{"formula": "tetragonal CeFeCoP2", "sg": "I-4m2", "xc": "DFT-r2SCAN", "bulk modulus B [GPa]": 118}